Calculated properties

BiCo2GaO6 (space group R3)
functional: SevenNet-0 (machine-learned potential)
remark: not the ground state
Voigt–Reuss–Hill shear modulus: 48.25 GPa
VRH Young's modulus: 129.4 GPa
elastic constant C11: 217.8 GPa
elastic constant C12: 119.5 GPa
elastic constant C13: 94.67 GPa
elastic constant C33: 177.6 GPa

In5P4Sb (space group Imm2), -3.6% biaxial strain in the (100) plane
functional: HISS+SOC
calculated Eg^dir: 1.414 eV
energy relative to the unstrained structure: 31.15 meV atom⁻¹
average in-plane stress (tensile positive): -5.255 GPa